Task: estimate the DFT-HSE06 result for BeAg2SnSe4 [I-42m, tetragonal].
Answer: calculated smallest valence-to-conduction band gap at the same k-point 0.745 eV

Task: estimate the PET-OMAD-S (machine-learned potential) result for BeCd2ZnTe4 [R3m, rhombohedral] (+3% biaxial strain in the (0001) plane, other dimensions held).
Answer: elastic strain energy 15.20 meV atom⁻¹ and mean in-plane stress σ∥ (positive = tensile) 2.590 GPa